| Formula | System | Theory | Remark | Result |
|---|---|---|---|---|
| In-Zn-O in the amorphous phase (In:Zn at. ratio 1:5) | Zn atom (neighbours O at 1.88, 1.88 and 1.94 Å; nearest metal Zn at 2.78 Å; 2.52 Å from the defect) at an O vacancy (charge +2; the missing O was bonded to 4 Zn; nearest metals Zn at 2.1 Å, Zn at 2.5 Å, Zn at 2.6 Å, Zn at 2.7 Å and Zn at 3.7 Å) | DFT (r2SCAN) | such values missed their lab check; a learned potential made the glass; includes a lasting rearrangement of the glass | ⁶⁷Zn quadrupole coupling C_Q (eQV_zz/h) 42.9 MHz; EFG asymmetry parameter η 0.38 |
| InGaZnO₄ (amorphous) | Zn atom (bonded to 4 O and 1 H; to 4 O without the defect; 1.82 Å from the defect) at interstitial H (charge -1; as H on metal; nearest metals Ga at 1.6 Å, Zn at 1.8 Å, Zn at 2.9 Å, Ga at 3.1 Å and Zn at 3.5 Å) | LAK on r2SCAN geometries | such values missed their lab check; a learned potential made the glass; usually not the lowest form at this charge; includes a lasting rearrangement of the glass; the sign means little, as η is near 1 | ⁶⁷Zn quadrupole coupling C_Q (eQV_zz/h) -12.7 MHz |
| amorphous phase of In-Ga-Zn-O with 2:1:1 cation stoichiometry | Zn atom (bonded to 4 O; 3.77 Å from the defect) at an O vacancy holding one H (charge +1; as H on metal; the missing O was bonded to 2 In and 1 Ga; nearest metals In at 2.1 Å, In at 2.4 Å, Zn at 2.6 Å, Ga at 2.7 Å and Zn at 3.1 Å) | HSE06 on r2SCAN geometries | such values missed their lab check; a learned potential made the glass | ⁶⁷Zn quadrupole coupling C_Q (eQV_zz/h) -23.2 MHz |
| In-Zn-O in the amorphous phase (In:Zn at. ratio 1:1) | Zn atom (bonded to 4 O; 1.72 Å from the defect) at an O vacancy (charge 0; the missing O was bonded to 1 In and 3 Zn; nearest metals Zn at 1.5 Å, Zn at 1.7 Å, Zn at 1.7 Å, Zn at 2.7 Å and In at 3.0 Å) | HSE06 on r2SCAN geometries | such values missed their lab check; a learned potential made the glass; it may ionize in a larger cell; includes a lasting rearrangement of the glass | ⁶⁷Zn quadrupole coupling C_Q (eQV_zz/h) 30.6 MHz |